compound	symmetry	case	theory	remark	result
Ba6Sb3O2	I4/mmm	-	rev-vdW-DF2	-	net moment 0.0 μB/atom
ErFeSi	P4/nmm	-	DFT-r2SCAN	4f moments left out; the magnetic order is undecided	net moment 1.0 μB/atom
Fe2Ba4Se4I5	I4/m, no. 87	-	DFT-r2SCAN	-	highest vibration at Γ, without the longitudinal shift 321 cm⁻¹; share of the strongest infrared line in the strength of all 17 %; strength of the strongest infrared line 256 km/mol per formula unit; strength per volume of all the infrared lines 2.79 km/mol per Å³
CeLi2As2	P-3m1, no. 164	temperature: 300	Boltzmann equation in the hybrid HSE06	-	mean lattice thermal conductivity at 300 K by the Boltzmann equation in HSE06 12.04 W/(m K); lattice thermal conductivity in its worst direction at 300 K by the Boltzmann equation in HSE06 7.20 W/(m K); ratio of the best direction's lattice thermal conductivity to the worst's at 300 K by the Boltzmann equation in HSE06 2.01; mean width of the phonons, as a share of their frequency, at 300 K by the Boltzmann equation in HSE06 0.89 %; share of the lattice thermal conductivity that is tunnelling between modes at 300 K by the Boltzmann equation in HSE06 0.49 %